Compound; Method; Specific resistance [fΩ m²]
Cu Σ13(510) GB with substitutional S at both the large-volume site and the small-volume site; LDA (CP2K, unrelaxed, minimal basis); 0.7742
Cu Σ5(310) GB + V_Cu (tight site); LDA (SIESTA, on a learned potential's structure, single-ζ); 0.1596
a (31-40) grain boundary in Ru; LDA (SIESTA, unrelaxed, basis: double-ζ polarised); 0.6671
(10-13) ruthenium grain boundary doped with S interstitially in void 1 and substitutionally on the loosely packed Ru site; LDA (CP2K, on a learned potential's structure); 0.6736
Σ3 (110) twist grain boundary in Mo with a vacancy at the tight site; LDA (SIESTA, unrelaxed, basis: double-ζ polarised, transmission mesh ang: 130); 1.085
Mo Σ7(123) GB + S_Mo (roomy site) + vacancy (tight site); LDA (SIESTA, on a learned potential's structure, single-ζ); 0.9137